1. Cl4 Cs1 In2 Tl1 in No. 10: GGA-PBEsol formation energy per atom -1.1 eV/atom
2. RuPt2AgCu4 in R-3m: MACE-MPA-0 (machine-learned potential) formation energy per atom 0.1 eV/atom
3. Nb2 Ni1 in No. 140: PET-OMat-S (machine-learned potential) formation energy per atom -0.2 eV/atom
4. Ag2 Cu1 Ga3 Y3 in No. 189: PET-MAD-S 1.6 (machine-learned potential) formation energy per atom -0.5 eV/atom
5. Li2 O3 Ta1 in No. 12, C2/m-type ordering: SevenNet-l3i5 (machine-learned potential) formation energy per atom -2.3 eV/atom
6. As2 Hf2 Pd1 Ru1 in No. 122: AM05 (remark: doubtful: it includes the strain energy of another functional's geometry) formation energy per atom -0.7 eV/atom
7. Rb2InBiCl6 in Fm-3m: HSE formation energy per atom -1.4 eV/atom
8. As6 Nb1 O12 in No. 148: HSE (remark: doubtful: it includes the strain energy of another functional's geometry) formation energy per atom -1.4 eV/atom
9. Ag1 Mg1 Sc1 Se3 in No. 8: LDA (remark: doubtful: it includes the strain energy of another functional's geometry) formation energy per atom -1.0 eV/atom
10. C1 Fe1 Si1 in No. 12, FM ordering: TM (remark: doubtful: it includes the strain energy of another functional's geometry) formation energy per atom 0.2 eV/atom
11. Ga4 La5 in No. 12: GGA-PBEsol formation energy per atom -0.5 eV/atom
12. As1 In3 N2 in No. 139: PET-OMat-S (machine-learned potential) formation energy per atom 0.5 eV/atom
13. V4C3 in R-3m: OFR2 formation energy per atom -0.6 eV/atom
14. Al1 F2 H4 Lu1 in No. 139: HSE formation energy per atom -1.4 eV/atom
15. Pb5 S2 Se1 Te2 in No. 107: MACE-MPA-0 (machine-learned potential) formation energy per atom -0.5 eV/atom
16. Ge2 La3 Ni2 in No. 71: r2SCAN+rVV10 formation energy per atom -0.7 eV/atom
17. F3 Ga2 in No. 12: r2SCAN-L (remark: doubtful: it includes the strain energy of another functional's geometry) formation energy per atom -2.1 eV/atom
18. Cr1 F1 Te2 in No. 166: MS-B86bl (remark: doubtful: it includes the strain energy of another functional's geometry) formation energy per atom -0.6 eV/atom
19. Hf3In in P63/mmc: optB86b-vdW formation energy per atom -0.1 eV/atom
20. HfCr6Ge6 in P6/mmm: GGA-PBE formation energy per atom -0.2 eV/atom
21. In5 Te6 in No. 12: GGA-PBEsol formation energy per atom -0.3 eV/atom
22. Rb2TeCl4I2 in I4/m: r²SCAN formation energy per atom -1.3 eV/atom
23. In1 Pd1 Sn4 in No. 123: SCAN+rVV10 formation energy per atom -0.1 eV/atom
24. Co1 Ga1 Hf1 Rh1 in No. 216: AM05 (remark: doubtful: it includes the strain energy of another functional's geometry) formation energy per atom -0.7 eV/atom
25. Al1 N2 V3 in No. 194: SevenNet-l3i5 (machine-learned potential) formation energy per atom -0.9 eV/atom
26. Ag3 Al1 B8 in No. 191: GGA-PBEsol formation energy per atom 0.3 eV/atom
27. As3 Ga3 In2 Sb2 in No. 160: optPBE-vdW formation energy per atom -0.2 eV/atom
28. Co1 La1 Sb1 in No. 109: SevenNet-l3i5 (machine-learned potential) (remark: doubtful: it relaxed to a cell whose proportions differ from the given one's by over 8%) formation energy per atom -0.6 eV/atom
29. Cd1 Pb2 S4 Sn1 in No. 65: GGA-PBEsol formation energy per atom -0.5 eV/atom
30. Cu3 Hf2 Rh1 in No. 99: r²SCAN formation energy per atom -0.4 eV/atom
31. Sr4Ni3As in Pmm2: HSE formation energy per atom -0.3 eV/atom
32. ReTe2 in P63/mmc: LDA (remark: doubtful: it includes the strain energy of another functional's geometry) formation energy per atom 0.2 eV/atom